crystal; case; functional; remark; initial-state La 3d core-level binding energy shift relative to the pristine crystal for an atom 6.6 Å from the defect center [eV]
A-La2O3; complex formed by a F dopant on an O site and a N dopant on an O site, charge 0, on the O site with 6 La at 2.73 Å and the O site with 4 La at 2.37 to 2.45 Å; r2SCAN; such values missed their lab check, which had only other elements; 0.11